[WC] plumbous oxide, two-dimensional crystal: calculated E_g^dir = 2.899 eV
[GGA-PBEsol] dimanganese silicate (space group Fd-3m) (remark: not the ground state): D_calc = 4.562 g cm⁻³, nearest-neighbor distance averaged over all atoms = 1.819 Å, lattice parameter along the a axis = 8.378 Å, avg. NN distance at the Mn site (6 neighbors) = 2.177 Å; vs lab value: Mn2SiO4 (tephroite, Pnma): density 4.11 g/cm³
[GFN1-xTB (tight binding)] GaAl3As4 (space group Amm2), +2.4% biaxial strain in the (100) plane: volume per atom = 22.9 Å^3/atom
[GGA-PBEsol] hexagonal close-packed elemental rhodium: electronic density of states near the Fermi level (within about 0.2 eV) = 1.595 states/eV per atom